Computed values

With DFT-PBEsol, we obtain for CdHgSeTe (Pm) an average volume per atom of 31.3 Å³ per atom.
Calculations on ordered Si0.5Ge0.5O2 (Cc) ((001) plane strained biaxially by +0.8%) with DFT-r2SCAN yield an average volume per atom of 15.7 Å³ per atom.